Computed values

We ran r2SCAN on BeCd3Se2Te2 (No. 35) (remark: without LO-TO splitting) and found that its highest Γ-point phonon frequency is 407 cm⁻¹.

When In2GaTeSe2 (No. 156) is calculated with TASK, the hole effective mass mh* harmonically averaged over directions is 0.354 m0.

We ran r2SCAN on YTeF (No. 129) and found that its calculated electronic band gap is 0.31 eV.

We ran r2SCAN+rVV10 on Sc2NbPt6Ni3 (No. 12) and found that its V/N is 14.5 Å^3/atom.

When Ge3As4 (P-43m) is calculated with PBEsol, the formation energy is 0.02 eV per atom.

We ran PBEsol on Mg3Sc3Pt2 (No. 189) and found that its Voigt–Reuss–Hill shear modulus is 27.30 GPa, its VRH-averaged elastic modulus E is 73.87 GPa, its elastic tensor component C11 is 125.8 GPa, its elastic tensor component C12 is 67.55 GPa, its elastic tensor component C13 is 68.40 GPa and its elastic tensor component C33 is 99.74 GPa.

We ran r2SCAN on SrBi2Ga2O7 (No. 155) and found that its mass density is 6.048 g/cc, its ⟨dNN⟩ is 1.938 Å, its unit cell dimension a is 5.493 Å, its lattice constant c is 23.87 Å and its average nearest-neighbor distance at the 4-coordinate Ga site is 1.839 Å.

We ran HSE06 on Sc2RhAu (P4/mmm) (remark: doubtful: differences from other cells or methods may come from unequal k-meshes, smearings or other settings) and found that its electronic density of states near the Fermi level (within about 0.2 eV) is 0.387 states/eV per atom.

When HfNb5Pd2 (No. 71) (+1% biaxial strain in the (100) plane) is calculated with PBEsol, the electronic density of states near the Fermi level (within about 0.2 eV) is 1.035 states/eV per atom, the E_strained − E_unstrained is 1.243 meV/atom and the average in-plane stress (tensile positive) is 1.205 GPa.

We ran r2SCAN+D4 on Rb2SeCl4IBr (I4mm) and found that its electron band mass is 0.46 m0.

We ran r2SCAN on YCo4Ga (No. 216) (-3% uniaxial strain along [001]) and found that its V/N is 14.0 Å^3/atom.

We ran TASK on BaCaH2N2 (I41md) (remark: doubtful) and found that its hole effective mass mh* harmonically averaged over directions is 0.927 m0.

We ran HSE06 on Al2InGa (No. 123) and found that its formation energy is 0.14 eV per atom.

We ran PBEsol on B6P2AsSb3 (No. 156) and found that its formation energy is 0.16 eV per atom.

When In6PAs4Sb (P3m1) is calculated with HISS, the electron band mass is 0.05 m0.

We ran r2SCAN on germanium dioxide (No. 33) (-0.5% uniaxial strain along [100]) and found that its E_strained − E_unstrained is 0.049 meV/atom and its uniaxial tensile stress (negative in compression) is -0.207 GPa.